Computed values

crystal & symmetry & system & theory & remark & result \\
\hline
Rb2TeO4 & I4/mmm, no. 139 & - & SevenNet-0 (machine-learned potential) & - & average volume per atom 17.2 Å³/atom \\
CoFe3Hf4 & Pmmm, no. 47 & - & mBEEF & - & density of electronic states g(E) within roughly 0.2 eV on either side of the Fermi level 0.414 states/eV per atom; degree of spin polarisation around EF 48.35 %; maximum local spin moment 1.327 Bohr magnetons \\
Ni2PdFe2Mn & P4mm, no. 99 & - & MACE-MPA-0 (machine-learned potential) & - & softest optical mode frequency at q = 0 (negative if unstable) 85.44 1/cm \\
K2TlPO4 & Imm2 & -0.75% biaxial strain in the (001) plane & DFT-PBEsol & doubtful & effective mass of electrons 1.07 m_e \\
RuCoAg2Al6 & P3m1 & - & SevenNet-0 (machine-learned potential) & - & bulk modulus 123 GPa \\
TiSiC2 & P-4m2, no. 115 & - & DFT-HSE06 & - & effective mass of electrons 0.50 m_e \\
C4H8N2O2Se & P-1, no. 2 & at 4.5 GPa & r2SCAN+D3(BJ) & doubtful: the cell isn't fully relaxed & effective mass of electrons 3.44 m_e \\
Zn3AuSr4 & Pmm2, no. 25 & - & DFT-PBEsol & without LO-TO splitting & ω_max(Γ) 159 1/cm \\
CdAg2SiS3Te & P1, no. 1 & - & DFT-HSE06 & - & average volume per atom 24.7 Å³/atom \\
Pt3Fe8Ni & P2/m, no. 10 & - & DFT-PBEsol & - & magnetic moment 1.87 μB per atom \\
ZnCdSr2O2Te2 & P3m1, no. 156 & - & HSEsol & - & calculated electronic band gap 2.17 eV \\
FeNi3 & Pmmm, no. 47 & - & DFT-r2SCAN & - & volumetric mass density 8.873 g cm⁻³; mean NN distance 2.455 Å; unit-cell edge length a 2.485 Å; lattice parameter b 3.500 Å; unit-cell parameter c 4.991 Å; minimum distance from Ni to any other atom 2.434 Å \\
HfBa2GeO6 & P4/mmm, no. 123 & - & DFT (LDA) & - & average volume per atom 12.9 Å³/atom \\
ScAl3S4F4 & P3m1 & - & SevenNet-0+D3(BJ) (machine-learned potential) & - & G_Hill 13.67 GPa; Hill Young's modulus EH 35.53 GPa; elastic stiffness constant C11 64.65 GPa; elastic stiffness constant C12 26.44 GPa; elastic stiffness constant C13 15.52 GPa; elastic stiffness constant C33 36.31 GPa \\
Cs2SCl2Br4 & I4/mmm & - & DFT-HSE06 & - & calculated direct band gap 2.841 eV; mh* (harmonic average over directions) 1.730 m_e \\
LaSrAsSe & C2, no. 5 & - & PET-MAD-S 1.6+D3(BJ) (machine-learned potential) & - & polycrystalline transverse sound velocity 2.586 km s⁻¹; Debye temperature derived from elastic moduli 274.9 K \\
POCl3 & Pmn2_1, no. 31 & at 4.5 GPa & GW (G0W0@HSE06) & - & calculated direct band gap 8.304 eV; median energy of optical transitions 14.10 eV \\
MoTi2Te6 & P-6m2, no. 187 & on the lattice of W2MoTe6 & r2SCAN+rVV10 & - & density of electronic states g(E) within roughly 0.2 eV on either side of the Fermi level 0.312 states/eV per atom \\
HfZr2S2Te3Se & P1 & Cm order with 44% unlike pairs & r2SCAN+D3(BJ) & - & unit-cell edge length a 3.815 Å; lattice parameter b 7.482 Å; unit-cell parameter c 9.559 Å; volumetric mass density 5.895 g cm⁻³; mean NN distance 2.676 Å \\
In2MgGeN4 & I-42m, no. 121 & - & DFT-r2SCAN & - & unit-cell edge length a 4.838 Å; unit-cell parameter c 9.308 Å; volumetric mass density 5.832 g cm⁻³; mean NN distance 1.978 Å \\
Au2CdSiSe2Te2 & Fmm2 & - & WC & doubtful: it includes the strain energy of another functional's geometry & E_form -0.10 eV atom⁻¹ \\
V2YO6 & P-31m, no. 162 & - & DFT-PBEsol & - & E_form -2.80 eV atom⁻¹ \\
CoPb2O2Cl2 & I4/mmm, no. 139 & - & r2SCAN+rVV10 & - & density of electronic states g(E) within roughly 0.2 eV on either side of the Fermi level 0.083 states/eV per atom; degree of spin polarisation around EF -33.80 %; maximum local spin moment 2.576 Bohr magnetons \\
GaVO4 & Pnc2 & - & PET-OMat-S (machine-learned potential) & - & average volume per atom 10.2 Å³/atom \\
V2CdSe4 & C2/m, no. 12 & - & DFT-PBEsol & - & density of electronic states g(E) within roughly 0.2 eV on either side of the Fermi level 0.462 states/eV per atom \\
Al4Ga2N5P & P3m1, no. 156 & - & DFT-r2SCAN & - & average volume per atom 12.0 Å³/atom \\
Al5Ga2P4As3 & R3m, no. 160 & +0.5% biaxial strain in the (10-10) plane & PET-OMAD-S (machine-learned potential) & - & total energy per atom referenced to zero strain 0.443 meV/atom; avg. in-plane stress (+ = tension) 0.691 GPa \\
ScFeC2 & P4/nmm & - & DFT-HSE06 & doubtful & E_form -0.22 eV atom⁻¹ \\
PtFeO4 & Imm2, no. 44 & - & AM05 & - & magnetic moment 0.00 μB per atom \\
LiYBaSe3 & P2_1/m, no. 11 & - & B1WC & - & calculated electronic band gap 2.28 eV \\
TaZr5Si4 & P4/m, no. 83 & +1.2% biaxial strain in the (001) plane & DFT-PBEsol & - & density of electronic states g(E) within roughly 0.2 eV on either side of the Fermi level 0.628 states/eV per atom; total energy per atom referenced to zero strain 4.151 meV/atom; avg. in-plane stress (+ = tension) 3.120 GPa \\
AlLiSe2 & I-42d, no. 122 & - & DFT-PBEsol & without LO-TO splitting & ω_max(Γ) 375 1/cm \\